First-principles data

Task: estimate the r2SCAN result for Hf2Sn2C [P63/mmc, hexagonal].
Answer: computed band gap 0.00 eV

Task: estimate the HSE06 result for In2Ga4Al2SbAs7 [Pm, monoclinic].
Answer: computed band gap 1.19 eV

Task: estimate the HSE06 result for BaMg2Sb2 [P-3m1, trigonal].
Answer: computed band gap 1.37 eV

Q: What does HSE06 give for BN [P63/mmc]?
A: The computed band gap is 5.16 eV.
In the lab, it shows a band gap of 5.8 eV (hexagonal, 298 K).

Task: estimate the HSE06 result for Bi3VO7 [P-1, triclinic].
Answer: computed band gap 3.84 eV

Q: What does r2SCAN give for Ba3MgTiWO9 [P63mc, hexagonal]?
A: The computed band gap is 3.32 eV.

Q: What does r²SCAN+rVV10 give for RbY3F10 [Fm-3m, cubic]?
A: The computed band gap is 7.63 eV.

Task: estimate the HSE06 result for Sr2CuGa2As3 [P-6m2, hexagonal].
Answer: computed band gap 0.28 eV